Formula & System & Theory & R(As-Si) in the transition-state geometry, new bond [angstrom] & R(H-Si) in the transition-state geometry, new bond [angstrom] & d(As–H) at the TS (bond cleaved) [angstrom] & Lower bound on the imaginary vibrational wavenumber of the transition state [cm^-1] \\
\hline
clean Si(001)-2×1, strained by +3.0% in its plane & reaction AsH3(g) → AsH2* + H* (dissociative adsorption) at the two atoms of one dimer (bare Si and bare Si), 2.51 nm² cell & r²SCAN+rVV10 & 2.40 & 2.17 & 1.63 & 836 \\